Within PBE0-D3(BJ)/SMD//B3LYP-D4, HF attack on a Si(GeH3)(OH)2-GeH3 cluster representing SiGe with Si–Ge bond rupture in aqueous medium (4 additional explicit water molecules, 1 M etchant, associative mechanism) (remark: this method missed its lab check; ωB97M-V's barriers for Ge and SiGe are far above those from measured etch rates) is found to have a ΔG‡ at 25 °C (maximum rise in G from the reactants or any prior minimum) of 54.7 kJ/mol and a log10 of the pseudo-first-order Eyring rate constant per bond in s⁻¹ at 25 °C and 1 mol/L etchant of 3.2.